Simulation summary

| Crystal | Symmetry | Case | Functional | Remark | Result |
|---|---|---|---|---|---|
| the gas-phase reaction Al(CH2CHCH2)I2 → AlI + CH2CHCH2I | - | - | transition-state theory on r2SCAN-D4//PBE0-D3(BJ) with Lindemann falloff | the same calculation in ωB97M-V missed its lab check on main-group rates; the saddle lies below the separated products; a bond opens before this saddle, over an unknown barrier | log10 of an upper bound on the rate constant in s⁻¹ (300 °C, in 100 Pa of N2) -8.5 |
| NH2/NH-terminated β-Si3N4(0001) with 6.0 NH2 nm⁻² and 6.0 NH nm⁻² | - | Cl atom (bonded to In; one of 3 alike) of intact adsorbed InCl3, adsorption density 0.67 nm⁻² | HSE06 ΔSCF on r2SCAN+rVV10 geometries | not checked against measurements | core-level Cl 2p3/2 binding-energy shift (relative to Cl bonded to In in gaseous InCl3) -3.02 eV |
| 4H-SiC | P6_3mc, No. 186 | Ru_C, Wyckoff 2a site, 4-fold coordinated by Si, mean neighbour distance 1.89 Å | r2SCAN with HSE06 band edges | less sure for a partly filled d or f shell; a charge may not be stable; the host's gap may be too narrow | transition level above valence band (0/-1) 2.95 eV; transition level below conduction band (0/-1) 0.19 eV; transition level above valence band (-1/-2) 3.04 eV; transition level below conduction band (-1/-2) 0.10 eV |
| wurtzite GaN with Li on 4.17% of the cation sites and Hf on 8.33% of the cation sites | - | stress-free, one quasi-random Ga42Hf4Li2N48 cell | HSE | the same calculation in r2SCAN+rVV10 missed its lab check | optical permittivity perpendicular to c 5.21; optical permittivity along c 5.37 |
| reaction CpH* → (Cp)* + H* on Si-terminated PtSi(011) (axes b < a < c) | - | - | optB88-vdW//rev-vdW-DF2 | not checked against measurements | reaction energy (each species adsorbed separately) 0.38 eV |
| c-In2O3 | - | Ge_In-N_O pair, charge +1, spin 1/2, on the In site with 6 O at a mean 2.18 Å, about C1 symmetry, nucleus: In with 5 O at 2.13 to 2.32 Å and 1 N at 2.25 Å, 2.25 Å from the atom with the most spin | HSE | this charge is never the stable one; the isotropic part lacks core polarization | principal ¹¹⁵In hyperfine value (smallest in size) -143 MHz; principal ¹¹⁵In hyperfine value (middle in size) -145 MHz; principal ¹¹⁵In hyperfine value (largest in size) -155 MHz |
| gas-phase reaction POCl3 → POCl2 + Cl | - | - | a collision-limit estimate on r2SCAN-D4//PBE0-D3(BJ) | not checked against measurements | log10 of an upper bound on the high-pressure rate constant in s⁻¹ (200 °C) -20.6; log10 of an upper bound on the high-pressure rate constant in s⁻¹ (300 °C) -13.9; log10 of an upper bound on the high-pressure rate constant in s⁻¹ (400 °C) -9.2 |
| amorphous In-Ga mixed oxide with a molar In-to-Ga ratio of 1:1 | - | O atom (bonded to 2 In and 1 Ga at 1.86 to 2.14 Å), defect-free, melt-quenched sample 1 | LAK on r2SCAN geometries | such values missed their lab check; a learned potential made the glass | quadrupole coupling C_Q of ¹⁷O 4.60 MHz |
| amorphous Ga-Zn oxide (Ga:Zn = 1:1) | - | O atom (bonded to 1 Ga and 2 Zn; to 1 Ga and 3 Zn without the defect; 2.95 Å from the defect) at an O vacancy holding one H (charge +1; as H on metal; the missing O was bonded to 2 Ga and 1 Zn; nearest metals Zn at 1.9 Å, Ga at 2.1 Å, Ga at 2.2 Å, Ga at 3.2 Å and Zn at 3.2 Å) | LAK on r2SCAN geometries | such values missed their lab check; a learned potential made the glass | quadrupole coupling C_Q of ¹⁷O 4.11 MHz |
| Sn in place of one Al atom 2.3 Å below the Al-terminated θ-CuAl2(001) surface | - | - | rev-vdW-DF2 | this method missed its lab check on pure metals | substitution energy (Sn taken from solid α-Sn, Al returned to solid Al) 0.75 eV; segregation energy (from the like site 4.7 Å deep, negative if this site is favored) 0.04 eV |
| HfO2(-111) (monoclinic, hydroxylated, 2.3 terminal OH nm⁻² + 2.3 bridging OH nm⁻²) | - | C atom (bonded to 2 H and 2 C; one of 2 alike) of intact adsorbed BuSH, adsorption density 0.76 nm⁻² | r2SCAN on r2SCAN+rVV10 geometries | - | Bader charge of C (ground state) 0.06 e; Bader charge of C (with the core hole, counting its charge) -1.04 e; adsorbate's gain of Bader electrons with the core hole (which overstates the charge transfer) 0.09 |
| monoclinic WO3 | P2_1/c, No. 14 | F_O, 4e position, CN = 2 (W), average neighbour distance 1.91 Å | r2SCAN with HSE06 band edges + a hydrogenic model with r2SCAN's band mass | the host's gap is unsure; this method missed its lab check | transition level above valence band (+1/0) 3.09 eV; transition level below conduction band (+1/0) 0.01 eV |
| the aqueous conversion of [Zr(C2F3O2)(OH)3(H2O)2] (distorted octahedral, singlet, ligand bound by 1 carboxyl O) to [Zr(C2F3O2)(OH)3(H2O)3] (pentagonal bipyramidal, singlet, ligand bound by 1 carboxyl O) | - | balanced by liquid water; ligand, in any protonation state: trifluoroacetate | r2SCAN-D4/SMD//B3LYP-D4 with no outer waters | not checked against measurements | standard Gibbs energy change at 25 °C 35.9 kJ/mol |
| gaseous WCp(CO)2⁻ | - | triplet, anion of: dicarbonyl(cyclopentadienyl)tungsten | r2SCAN-D4//ωB97X-D3(BJ) | a ground state's spin is unsure | electronic energy of the singlet relative to the triplet 0.07 eV |
| free pair of neutral selenium and lanthanum atoms | - | lowest-energy electronic solution found | scalar-relativistic r2SCAN | - | highest occupied orbital energy (0.7 Å apart) -3.65 eV; highest occupied orbital energy (0.8 Å apart) -2.46 eV; highest occupied orbital energy (0.9 Å apart) -2.45 eV; highest occupied orbital energy (1 Å apart) -2.13 eV; highest occupied orbital energy (1.1 Å apart) -2.73 eV; highest occupied orbital energy (1.2 Å apart) -2.82 eV |
| pseudomorphic Re on Al(111) | - | - | RPBE | the same calculation in r2SCAN+rVV10 missed its lab check on wetting | energy per atom to add monolayer 1 from the unstrained bulk metal (negative if it wets) 0.95 eV; energy per atom to add monolayer 2 from the unstrained bulk metal -0.44 eV; energy per atom to add monolayer 3 from the unstrained bulk metal 0.29 eV; change in surface energy from the first monolayer, against the bulk metal 2.13 J/m²; binding energy per atom of the first monolayer against free atoms (positive if bound) 6.09 eV; energy per atom to bury the first monolayer under the substrate's top layer -0.97 eV |